## KV2Br5Cl (Cm)
DFT (r2SCAN) results
ρ: 3.481 g/cm3
average nearest-neighbor distance: 2.590 Å
cell length a: 6.718 Å
b-axis lattice constant: 11.39 Å
lattice constant c: 7.191 Å
interaxial angle β in the conventional cell: 92.94 degrees

## Mg4SiGe (P4/mmm)
DFT (r2SCAN) results
ρ: 2.578 g/cm3
average nearest-neighbor distance: 2.744 Å
mean interatomic distance between germanium and its 8 nearest neighbouring atoms: 2.748 Å
mean interatomic distance between silicon and its 8 nearest neighbouring atoms: 2.743 Å

## Sc8SnSiGe2S4 (C2/m)
DFT (PBEsol) results
ρ: 4.243 g/cm3
average nearest-neighbor distance: 2.628 Å
cell length a: 12.89 Å
b-axis lattice constant: 7.437 Å
lattice constant c: 7.683 Å
interaxial angle β in the conventional cell: 124.0 degrees

## HgGePAs (Cc)
DFT (PBEsol) results
ρ: 6.634 g/cm3
average nearest-neighbor distance: 2.420 Å
cell length a: 8.244 Å
b-axis lattice constant: 8.252 Å
lattice constant c: 6.893 Å
interaxial angle β in the conventional cell: 126.0 degrees

## Zr4Co3NiSi4 (Pm)
DFT (r2SCAN) results
ρ: 6.718 g/cm3
average nearest-neighbor distance: 2.459 Å
cell length a: 6.464 Å
b-axis lattice constant: 3.822 Å
lattice constant c: 7.131 Å
interaxial angle β in the conventional cell: 90.17 degrees

## Sc2Co3In (P63/mmc)
DFT (PBEsol) results
ρ: 7.039 g/cm3
average nearest-neighbor distance: 2.548 Å
cell length a: 5.076 Å
lattice constant c: 8.068 Å
mean interatomic distance between indium and its 6 nearest neighbouring atoms: 2.575 Å

## Ir2Co2PbGeO12 (P31m)
DFT (r2SCAN) results
ρ: 8.661 g/cm3
average nearest-neighbor distance: 1.919 Å
cell length a: 4.917 Å
lattice constant c: 8.918 Å
mean interatomic distance between lead and its 6 nearest neighbouring atoms: 2.278 Å
mean interatomic distance between germanium and its 6 nearest neighbouring atoms: 1.917 Å

## KAgReBr6 (P312)
DFT (r2SCAN) results
ρ: 4.453 g/cm3
average nearest-neighbor distance: 2.648 Å
cell length a: 7.100 Å
lattice constant c: 6.940 Å
average distance between each Br atom and its closest neighbour: 2.525 Å

## ordered HfSi0.75Ge0.25 (Pm-3m)
DFT (r2SCAN) results
ρ: 9.402 g/cm3
average nearest-neighbor distance: 2.679 Å
cell length a: 5.358 Å
mean interatomic distance between silicon and its 6 nearest neighbouring atoms: 2.679 Å
mean interatomic distance between germanium and its 6 nearest neighbouring atoms: 2.679 Å

## Sr2SnO4 (Fddd)
DFT (r2SCAN) results
ρ: 4.808 g/cm3
average nearest-neighbor distance: 2.113 Å
cell length a: 6.841 Å
b-axis lattice constant: 11.02 Å
lattice constant c: 13.12 Å
mean interatomic distance between tin and its 4 nearest neighbouring atoms: 1.967 Å

## SrAgAl5Ga (P4mm)
DFT (r2SCAN) results
ρ: 4.111 g/cm3
average nearest-neighbor distance: 2.696 Å
cell length a: 4.382 Å
lattice constant c: 8.417 Å
mean interatomic distance between aluminum and its 5 nearest neighbouring atoms: 2.683 Å
mean interatomic distance between gallium and its 5 nearest neighbouring atoms: 2.611 Å

## Hf8SbAs3 (Amm2)
DFT (r2SCAN) results
ρ: 12.47 g/cm3
average nearest-neighbor distance: 2.776 Å
cell length a: 5.596 Å
b-axis lattice constant: 5.596 Å
lattice constant c: 15.09 Å
mean interatomic distance between arsenic and its 9 nearest neighbouring atoms: 2.848 Å

## In3Al2BAs6 (Cm)
hybrid DFT (HSE06) results
ρ: 5.002 g/cm3
average nearest-neighbor distance: 2.392 Å
cell length a: 21.05 Å
b-axis lattice constant: 4.047 Å
lattice constant c: 7.082 Å
interaxial angle β in the conventional cell: 109.1 degrees

## ordered Zn0.4Cd0.2Hg0.4Se0.4Te0.6 (Cm)
hybrid DFT (HSE06) results
ρ: 6.505 g/cm3
average nearest-neighbor distance: 2.611 Å
cell length a: 14.60 Å
b-axis lattice constant: 4.411 Å
lattice constant c: 10.77 Å
interaxial angle β in the conventional cell: 119.3 degrees

## ordered Zn0.5Cd0.5SbTe2Cl (C2/m)
hybrid DFT (HSE06) results
ρ: 5.359 g/cm3
average nearest-neighbor distance: 2.757 Å
cell length a: 14.75 Å
b-axis lattice constant: 4.123 Å
lattice constant c: 10.23 Å
interaxial angle β in the conventional cell: 92.56 degrees

## Mg4Pt4Zn3In (P-43m)
DFT (r2SCAN) results
ρ: 8.599 g/cm3
average nearest-neighbor distance: 2.633 Å
cell length a: 6.123 Å
mean interatomic distance between indium and its 4 nearest neighbouring atoms: 2.707 Å
mean interatomic distance between zinc and its 4 nearest neighbouring atoms: 2.633 Å